Relaxed structures from a DFT study of these cases:
- the reaction Al(NMe3)* + NMe3(g) → Al(NMe3)2* at a top Al atom (originally bonded to 3 F and 3 O) on fluorinated α-Al2O3(0001), with 10.2 F per nm²
- the reaction Al(NMe3)2* + 3 F* → Al vacancy + AlF3(NMe3)2(g) at a top Al atom (originally bonded to 3 F and 3 O) on fluorinated α-Al2O3(0001), with 10.2 F per nm²
- the reaction Al* + 3 F* → Al vacancy + AlF3(g) at a top Al atom (originally bonded to 3 F and 3 O) on fluorinated α-Al2O3(0001), with 10.2 F per nm²
- the reaction Al* + 3 F* + 2 NMe3(g) → Al vacancy + AlF3(NMe3)2(g) at a top Al atom (originally bonded to 3 F and 3 O) on fluorinated α-Al2O3(0001), with 10.2 F per nm²
- a top Al atom (originally bonded to 3 F and 3 O) carrying 1 NMe3 on fluorinated α-Al2O3(0001), with 10.2 F per nm²
- a top Al atom (originally bonded to 3 F and 3 O) carrying 2 NMe3 on fluorinated α-Al2O3(0001), with 10.2 F per nm²

They can include metastable forms and reference structures, such as a clean host or a free molecule. Learned potentials proposed many of the starting structures, and made any amorphous part.

A slab (Al56C6F28H18N2O70), relaxed in r2SCAN+rVV10 with the first 42 atoms held:
180
Lattice="12.5758 0 0 -6.2879 10.891 0 0 0 30" pbc="T T F"
F 8.126 1.446 6.001
F 3.639 3.002 6.001
F -0.848 4.56 6
F 7.23 6.113 6.001
F 2.74 7.672 6
F -1.755 9.225 6
F 6.331 10.783 6
Al 0.031 0.167 7.603
Al 8.114 1.724 7.604
Al 3.624 3.28 7.603
Al -0.867 4.836 7.604
Al 7.217 6.391 7.604
Al 2.726 7.947 7.604
Al -1.766 9.503 7.603
F 8.436 0.029 8.319
F 3.944 1.584 8.319
F -0.547 3.14 8.318
F 7.538 4.697 8.318
F 3.046 6.253 8.318
F -1.445 7.808 8.318
F 6.639 9.364 8.318
O 11.106 0.622 8.385
O 1.325 1.072 8.357
O 6.614 2.178 8.385
O 9.409 2.628 8.357
O 2.123 3.734 8.385
O 4.918 4.184 8.357
O -2.368 5.29 8.385
O 0.427 5.74 8.357
O 5.716 6.846 8.385
O -4.065 7.295 8.357
O 1.225 8.402 8.385
O 4.02 8.852 8.357
O -3.267 9.957 8.384
O -0.472 10.407 8.357
Al 5.508 1.033 9.221
Al 1.017 2.589 9.221
Al 9.102 4.145 9.221
Al 4.61 5.701 9.221
Al 0.118 7.257 9.221
Al -4.372 8.813 9.221
Al 3.712 10.369 9.221
Al 2.67 0.478 9.535
Al 10.745 2.031 9.547
Al 1.762 5.133 9.546
Al -2.729 6.689 9.539
Al 5.36 8.247 9.538
Al 0.868 9.808 9.538
Al 6.255 3.581 9.552
O 4.3 0.109 10.461
O 6.824 0.52 10.507
O 9.611 0.902 10.483
O -0.212 1.672 10.462
O 2.327 2.084 10.479
O 5.13 2.453 10.477
O 7.889 3.214 10.485
O 10.405 3.635 10.496
O 0.622 4.012 10.476
O 3.386 4.779 10.463
O 5.914 5.196 10.473
O 8.713 5.564 10.464
O -1.106 6.336 10.462
O 1.421 6.749 10.476
O 4.218 7.128 10.466
O 6.981 7.89 10.457
O -3.067 8.305 10.478
O -0.271 8.685 10.466
O 2.494 9.448 10.471
O 5.016 9.871 10.494
O -4.756 10.237 10.457
Al 0.031 0.028 11.268
Al 8.103 1.572 11.331
Al 3.606 3.121 11.317
Al -0.895 4.68 11.319
Al 7.198 6.219 11.286
Al 2.705 7.779 11.278
Al -1.785 9.349 11.269
Al 5.394 1.052 11.84
Al 0.888 2.612 11.831
Al 8.965 4.143 11.849
Al 4.46 5.686 11.82
Al -0.027 7.235 11.805
Al -4.503 8.804 11.798
Al 3.6 10.373 11.809
O 1.082 0.947 12.605
O 3.877 1.671 12.64
O 2.191 3.604 12.642
O 4.699 4.055 12.625
O 7.434 4.807 12.638
O -2.312 5.175 12.639
O 0.196 5.612 12.632
O 5.752 6.739 12.612
O 8.285 7.167 12.618
O -1.528 7.92 12.645
O 1.266 8.284 12.597
O 6.554 9.474 12.616
O -3.206 9.853 12.6
O 8.407 0.137 12.702
O 11.134 0.518 12.684
O 6.709 2.043 12.67
O 9.225 2.482 12.707
O -0.618 3.248 12.68
O 2.947 6.347 12.658
O 3.789 8.707 12.655
O -0.688 10.274 12.677
Al 2.686 0.555 13.511
Al 5.433 8.325 13.535
Al 0.941 9.879 13.476
Al 6.289 3.678 13.643
Al 1.785 5.174 13.646
Al -2.689 6.789 13.59
Al 10.874 2.153 13.654
Al 3.535 3.107 13.927
Al -0.983 4.682 13.934
Al 7.08 6.251 13.868
Al 2.567 7.735 13.854
Al -1.902 9.319 13.853
Al 6.188 10.846 13.854
Al 8.051 1.63 13.957
F 6.907 0.38 14.66
O 2.486 1.932 14.728
F 5.095 2.739 14.727
F 8.65 5.727 14.671
O 1.466 6.667 14.747
O 6.772 7.787 14.718
O -3.035 8.251 14.725
O 2.197 9.251 14.739
O 5.06 9.708 14.722
F -2.241 10.802 14.711
O -0.412 1.441 14.847
O 7.681 3.165 14.779
O 10.466 3.55 14.803
F 0.559 4.28 14.76
O 3.178 4.644 14.772
O 5.982 5.159 14.756
O -1.343 6.225 14.762
F 4.12 7.244 14.833
F -0.366 8.822 14.816
O -4.849 10.532 14.852
O 9.336 1.019 15.257
Al 3.525 10.194 15.271
Al -4.557 8.81 15.434
Al 4.463 5.549 15.496
Al -0.043 7.107 15.478
Al 1.173 1.331 15.639
Al 8.972 4.064 15.625
H 6.148 1.456 16.389
H 0.693 9.977 16.515
H -1.011 2.509 16.731
F 9.232 5.114 16.916
Al 9.124 1.166 17.099
F 8.694 2.821 17.054
F 4.437 5.755 17.132
F -0.011 7.387 17.106
F -4.604 8.938 17.086
F 3.445 10.325 17.053
F 1.282 1.423 17.285
C 6.243 1.505 17.467
C 0.697 10.096 17.59
H 6.444 2.53 17.768
C -1.209 2.766 17.767
H -1.793 3.683 17.8
H 11.955 0.129 17.88
N 7.356 0.612 17.931
H 5.313 1.159 17.924
H 1.408 9.404 18.031
H -0.299 9.884 17.979
H -0.268 2.893 18.3
N 10.584 1.665 18.432
C 11.498 0.539 18.775
H 4.644 10.649 19.28
C 7.374 0.686 19.414
H -0.282 0.907 19.423
H 9.383 3.04 19.506
H 7.519 1.714 19.735
C 10.115 2.262 19.712
H 8.162 0.044 19.807
H 6.413 0.329 19.792
H 10.974 2.713 20.213
H 9.698 1.496 20.358
